Calculated properties

trigonal Mg2Pt3Zn intermetallic (No. 164); DFT-r2SCAN; permittivity at 633 nm (ε1): -9.8; permittivity at 633 nm (ε2): 14
hexagonal Co6NiAs4 (cobalt nickel arsenide) (No. 187); DFT-r2SCAN; nearest neighbours (Co–As): 2.22 Å; nearest neighbours (Ni–As): 2.66 Å
hexagonal ThZn2 intermetallic (No. 191); DFT-r2SCAN; resistivity times mean free path along worst axis: 11.3 ×10⁻¹⁶ Ω m²
Sr3MgZn3 (Cmcm); DFT-r2SCAN (remark: metallic, and in good metals electrons carry most of the heat); bulk over shear modulus: 2.60; longitudinal sound speed: 3.33 km/s; transverse sound speed: 1.68 km/s; mean sound speed: 1.88 km/s; Debye temperature: 181 K; minimum lattice thermal conductivity: 0.39 W/(m K)
trigonal SrU2S6 (strontium uranium sulfide) (No. 162); r2SCAN+rVV10; mean Bader charge (Sr): 1.61 e; mean Bader charge (U): 2.20 e; mean Bader charge (S): -1.00 e
monoclinic C5H6AgNO3 (No. 4); r2SCAN+rVV10; electrons per atom (filled shells, Ag 4d): 9.8; band centre from the valence band top (filled shells, Ag 4d): -1.96 eV; electrons per atom (filled shells, C 2p): 2.5; band centre from the valence band top (filled shells, C 2p): -5.69 eV; electrons per atom (filled shells, O 2p): 4.7; band centre from the valence band top (filled shells, O 2p): -4.01 eV
orthorhombic C2H6N2O (No. 19); r2SCAN with spin–orbit coupling; valence spin splitting: 3 meV; conduction spin splitting: 0.00 meV
triclinic K3RhO4 (potassium rhodium oxide) (No. 2); DFT-r2SCAN; electrons per atom (filled shells, K 3p): 5.9; band centre from the valence band top (filled shells, K 3p): -13.45 eV; electrons per atom (filled shells, Rh 4d): 6.7; band centre from the valence band top (filled shells, Rh 4d): -4.37 eV; electrons per atom (filled shells, O 2p): 5.0; band centre from the valence band top (filled shells, O 2p): -3.15 eV